First-principles data

[vdW-DF-cx] Ba2SrPbTeS3 [Pm]: alloy formation enthalpy from the P2/m parent compounds Ba2SrPbTe4 and Ba2SrPbS4 = 28.35 meV per atom